Compound & Symmetry & Theory & Remark & Mixing energy relative to In$_3$ScO$_6$ and La$_3$ScO$_6$ in the R3 structure [meV atom⁻¹] \\
\hline
La$_2$InScO$_6$ & R3 & SevenNet-0 (machine-learned potential) & doubtful: the cell and its end members may not have kept one structure & -52.29 \\